Calculated properties

rhombohedral CuYO<sub>2</sub> in R-3m (cell parameters taken from LaCuO<sub>2</sub>) was studied in DFT-PBEsol, where its mean nearest-neighbor separation equals 1.981 angstrom and its Y-site bond length averaged over the 6 nearest neighbours equals 2.405 angstrom.

trigonal GaCaSiH in P3m1 ((0001) in-plane biaxial strain of -3%) was studied in DFT-PBEsol (remark: doubtful), where its mean nearest-neighbor separation equals 2.035 angstrom and its out-of-plane strain normal to (0001) equals 2.200 %.

Within DFT-PBEsol, anti-CdI2-type Ag<sub>2</sub>F (under uniaxial strain of +2% in the [1-100] direction, other dimensions fixed) is found to have a mean nearest-neighbor separation of 2.459 angstrom, a shortest center-to-vertex distance in the F coordination polyhedron of 2.459 angstrom and a distance from fluorine to the furthest atom in its first coordination sphere of 2.484 angstrom.

Within DFT-PBEsol, cubic LiLu in Pm-3m (cell parameters taken from LuAu) is found to have a mean nearest-neighbor separation of 3.012 angstrom and a Li-site bond length averaged over the 8 nearest neighbours of 3.012 angstrom.

cubic WSTe in F-43m (cell parameters taken from ReSTe) was studied in DFT-PBEsol, where its mean nearest-neighbor separation equals 2.503 angstrom and its W-site bond length averaged over the 3 nearest neighbours equals 2.361 angstrom.

tetragonal BaTe<sub>3</sub> in P-42<sub>1</sub>m (cell parameters taken from BaSe<sub>3</sub>) was studied in DFT-PBEsol, where its mean nearest-neighbor separation equals 3.035 angstrom and its mean first-shell distance ⟨R⟩ for the Te site equals 2.941 angstrom.

hexagonal MoAlC<sub>2</sub> in P-6m2 (cell parameters taken from AlNbC<sub>2</sub>) was studied in DFT-PBEsol, where its mean nearest-neighbor separation equals 2.050 angstrom and its Mo-site bond length averaged over the 4 nearest neighbours equals 2.098 angstrom.

Within DFT-PBEsol, cubic GaCo in Pm-3m (cell parameters taken from RuGa) is found to have a mean nearest-neighbor separation of 2.590 angstrom and a Co-site bond length averaged over the 8 nearest neighbours of 2.590 angstrom.

AlAg in P4/nmm (on the lattice of TiAg) was studied in DFT-PBEsol, where its mean nearest-neighbor separation equals 2.804 angstrom and its Al-site bond length averaged over the 12 nearest neighbours equals 2.845 angstrom.

Within DFT-PBEsol, hexagonal VB<sub>2</sub> in P6/mmm (cell parameters taken from TaB<sub>2</sub>) is found to have a mean nearest-neighbor separation of 1.997 angstrom and a V-site bond length averaged over the 12 nearest neighbours of 2.425 angstrom.

wurtzite ZnS in P63mc (-3% biaxial strain in the (0001) plane, other dimensions held) was studied in DFT-PBEsol, where its mean nearest-neighbor separation equals 2.270 angstrom, its shortest center-to-vertex distance in the S coordination polyhedron equals 2.270 angstrom and its distance from sulfur to the furthest atom in its first coordination sphere equals 2.279 angstrom.

Within DFT-PBEsol, 211 MAX phase AlNb<sub>2</sub>C (cell parameters taken from Nb<sub>2</sub>GaC) is found to have a mean nearest-neighbor separation of 2.329 angstrom and an Al-site bond length averaged over the 12 nearest neighbours of 2.965 angstrom.

Within DFT-PBEsol, cubic SnNi<sub>2</sub>Hf in Fm-3m (cell parameters taken from TiNi<sub>2</sub>Sn) is found to have a mean nearest-neighbor separation of 2.615 angstrom and a Hf-site bond length averaged over the 8 nearest neighbours of 2.615 angstrom.

rhombohedral AlGaN<sub>2</sub> in R-3m ((11-20) biaxial strain, ε<sub>∥</sub> = +2%, ε<sub>⊥</sub> = 0) was studied in DFT-PBEsol, where its mean nearest-neighbor separation equals 2.076 angstrom, its shortest center-to-vertex distance in the N coordination polyhedron equals 2.061 angstrom and its distance from nitrogen to the furthest atom in its first coordination sphere equals 2.138 angstrom.

tetragonal Ge<sub>3</sub>Si in P-4m2 (under uniaxial strain of +4.5% in the [001] direction, other dimensions fixed) was studied in DFT (r2SCAN), where its mean nearest-neighbor separation equals 2.456 angstrom, its shortest center-to-vertex distance in the Si coordination polyhedron equals 2.446 angstrom and its distance from silicon to the furthest atom in its first coordination sphere equals 2.446 angstrom.

rhombohedral VAlC<sub>2</sub> in R-3m (cell parameters taken from AlNbC<sub>2</sub>) was studied in DFT-PBEsol, where its mean nearest-neighbor separation equals 2.162 angstrom and its V-site bond length averaged over the 6 nearest neighbours equals 2.145 angstrom.